Simulation summary

Zr₃MnFe₈ [R3m, No. 160]
functional: r2SCAN
E_f: -0.2 eV per atom

GdMn₂O₅ [Pbam, No. 55]
functional: r²SCAN+U
E_f: -2.6 eV per atom